MgCdHg2Te4 [Pmm2], -1.5% uniaxial strain along [001]
functional: PET-MAD-S 1.6+D3(BJ) (machine-learned potential)
mean atomic volume: 34 Å^3/atom

CdMg3O4 [#221], biaxial ε_∥ = -0.5%, (111) plane
functional: DFT-r2SCAN
mean atomic volume: 11 Å^3/atom

ZnCdSeTe [P3m1], +2% biaxial strain in the (11-20) plane
functional: PET-OMAD-S (machine-learned potential)
mean atomic volume: 29 Å^3/atom

Y4N3F3 [C2]
functional: DFT-PBEsol
mean atomic volume: 15 Å^3/atom